Simulation summary

With BLYP, we obtain for BaMnO3 (space group P63mc) a m_spin(Mn) of 2.25 Bohr magnetons. As measured, BaMnO3 (hexagonal, P63/mmc) has an ordered moment of 3 μB (for Mn, 1.8 K).
With r2SCAN+rVV10, we obtain for wolframite-type MnMoO4 (space group P2/c) a m_spin(Mn) of 3.92 Bohr magnetons.